Computed values

ordered PbBr₀.₅I₁.₅ in P3m1 by HSE06@PBE => computed Eg (direct) 2.840 eV
Ti2Ag in I4/mmm, at 1.5 GPa by DFT-LDA => average DOS within approximately ±0.2 eV of the Fermi level 0.678 states/eV per atom, mean carrier speed at the Fermi energy 3.438 10⁵ m/s
ordered CdS₀.₇₅Se₀.₂₅ in Cm, -3% biaxial strain parallel to (001) by DFT (PBE) => average in-plane normal stress (+ tensile, − compressive) -2.095 GPa
Hg₅S₂Se₂Te in R3m by PET-OMat-S+D3(BJ) (machine-learned potential) => minimum optical phonon frequency ω_min at the Γ point (imaginary modes negative) 14.65 cm^-1